DFT results

* TiFe4Si2 (P42/mnm): r2SCAN width of hyperbolic range 0.00 eV, mean interband ε2 from 800 to 2500 nm 42
* CuMg(SO4)2 (P21/c): HSE06 theoretical band gap 4.0 eV
* LaY2Pd4Ga2 (C2/m): r2SCAN width of hyperbolic range 0.00 eV, mean interband ε2 from 800 to 2500 nm 39
* Zn7Ga6 (R-3m): r2SCAN electrons per atom (filled shells, Zn 3d) 10, band centre from the Fermi level (filled shells, Zn 3d) -7.97 eV, electrons per atom (filled shells, Ga 4s) 1.5, band centre from the Fermi level (filled shells, Ga 4s) -5.61 eV, electrons per atom (filled shells, Ga 4p) 2.4, band centre from the Fermi level (filled shells, Ga 4p) -4.07 eV
* Ba2PtNpO6 (C2/m): r2SCAN+U formation energy -2.7 eV per atom
* Sr6Ag5Au (Cmmm): r2SCAN formation energy -0.3 eV per atom
* C16H15NOS (Cc): r2SCAN+rVV10 distance to the next valence band 0.00 eV
* IrCu3 (P4/nmm): r2SCAN nearest neighbours (Cu–Cu) 2.48 Å, nearest neighbours (Ir–Ir) 2.64 Å
* Co5Ga6 (Immm): r2SCAN volume 12 Å³ per atom
* LiTi3Se6 (P-3m1): r2SCAN+rVV10 magnetic moment 0.1 μB per atom
* Ca3Pt3Zn (Cmcm): r2SCAN electrons per atom (filled shells, Pt 5d) 9.4, band centre from the Fermi level (filled shells, Pt 5d) -3.14 eV, electrons per atom (filled shells, Zn 3d) 10, band centre from the Fermi level (filled shells, Zn 3d) -7.35 eV
* C13H15ClO7 (P1): r2SCAN+rVV10 energy above hull 212 meV/atom, cohesive energy 4.81 eV/atom, density 1.64 g/cm³